| Compound | Symmetry | Theory | Long-wavelength refractive index | Electronic dielectric constant | n at 589 nm | Δn(λ → ∞) | Birefringence at 589 nm | Abbe number |
|---|---|---|---|---|---|---|---|---|
| TiUCdO₆ | P-31c | r2SCAN shifted to the HSE06 gap | 2.18 | 4.76 | 2.25 | 0.250 | 0.280 | 23 |